Calculated properties

formula; symmetry; theory; calculated band gap Eg [eV]
triclinic Mg4Si3GeP2As6; P1; PBEsol; 1.09